Computed values

LaScIr4 (F-43m, #216) by r2SCAN → mean La Bader volume 18.4 Å³, mean Sc Bader volume 11.1 Å³, mean Ir Bader volume 19.5 Å³
Bi2ZnPdO6 (R3, #146) by r2SCAN → mean Bi Bader volume 17.8 Å³, mean Zn Bader volume 8.6 Å³, mean Pd Bader volume 10.9 Å³, mean O Bader volume 11.9 Å³
TiNbMo (Fmm2, #42) by r2SCAN → mean Ti Bader volume 12.6 Å³, mean Nb Bader volume 18.5 Å³, mean Mo Bader volume 19.1 Å³
CsBa2PuO5 (Immm, #71) by r2SCAN+U → mean Cs Bader volume 34.5 Å³, mean Ba Bader volume 25.3 Å³, mean Pu Bader volume 14.6 Å³, mean O Bader volume 16.1 Å³
Ti4Ta2Ge3C3 (C2/c) by r2SCAN → mean Ti Bader volume 9.2 Å³, mean Ta Bader volume 13.3 Å³, mean Ge Bader volume 20.5 Å³, mean C Bader volume 12.4 Å³
Ca3Mn2Cu2Sb4 (P-3m1, #164) by r2SCAN → mean Ca Bader volume 14.7 Å³, mean Mn Bader volume 16.6 Å³, mean Cu Bader volume 19.3 Å³, mean Sb Bader volume 38.8 Å³
Sb3O4F (P2/c, #13) by r2SCAN → mean Sb Bader volume 20.4 Å³, mean O Bader volume 14.1 Å³, mean F Bader volume 14.5 Å³
Nb2Fe5GeB2 (P4/mbm, #127) by r2SCAN → mean Nb Bader volume 12.5 Å³, mean Fe Bader volume 10.9 Å³, mean Ge Bader volume 14.2 Å³, mean B Bader volume 8.4 Å³
C34H22N2S6 (P-1) by r2SCAN+rVV10 → mean C Bader volume 9.9 Å³, mean H Bader volume 6.9 Å³, mean N Bader volume 10.4 Å³, mean S Bader volume 26.6 Å³
Y2CBr2 (R-3m, #166) by r2SCAN+rVV10 → mean Y Bader volume 14.4 Å³, mean C Bader volume 21.5 Å³, mean Br Bader volume 33.9 Å³
Mn3B2 (P4/mbm, #127) by r2SCAN → mean Mn Bader volume 9.2 Å³, mean B Bader volume 8.3 Å³
HfHTeBr (R3m, #160) by r2SCAN+rVV10 → mean Hf Bader volume 12.9 Å³, mean H Bader volume 6.0 Å³, mean Te Bader volume 34.5 Å³, mean Br Bader volume 29.8 Å³
Ba2MgAsP (Cmc21) by r2SCAN+rVV10 → mean Ba Bader volume 29.8 Å³, mean Mg Bader volume 7.7 Å³, mean As Bader volume 42.9 Å³, mean P Bader volume 46.0 Å³
ZrV2Al5 (I4/mmm, #139) by r2SCAN → mean Zr Bader volume 16.4 Å³, mean V Bader volume 13.9 Å³, mean Al Bader volume 16.3 Å³
LaCo2Ga9 (P6/mmm, #191) by r2SCAN → mean La Bader volume 24.7 Å³, mean Co Bader volume 13.2 Å³, mean Ga Bader volume 16.8 Å³
CaFeF5 (C2/c, #15) by r2SCAN+U → mean Ca Bader volume 11.8 Å³, mean Fe Bader volume 7.2 Å³, mean F Bader volume 16.3 Å³